Simulation summary

| Crystal | Space group | System | Method | Remark | Result |
|---|---|---|---|---|---|
| BaGa₄ | I4/mmm, #139 | r2SCAN lattice parameters and atomic positions | HSE06 + Boltzmann transport with a constant relaxation time | the same calculation in r2SCAN missed its lab check on Hall coefficients for a constant mean free path; the mean Hall coefficient's sign depends on the scattering that is assumed | ordinary low-field Hall coefficient R_H for B ∥ a at 295 K (negative for electrons) 2.91 ×10⁻¹⁰ m³/C; low-field ordinary Hall coefficient R_H at 295 K for B ∥ c -0.344 ×10⁻¹⁰ m³/C; orientation-averaged normal Hall coefficient at 295 K (low field, negative for n-type conduction) 1.83 ×10⁻¹⁰ m³/C |
| gas-phase reaction P(NEt2)3 → PH(NEt2)2 + EtN=CHMe | - | - | ωB97M-V//PBE0-D3(BJ) | not checked against measurements | reaction enthalpy at 298 K 92.7 kJ mol⁻¹; ΔG_r at 298 K and 1 bar 29 kJ mol⁻¹; ΔG_r at 500 K and 1 bar -16 kJ mol⁻¹; ΔG_r at 700 K and 1 bar -61 kJ mol⁻¹ |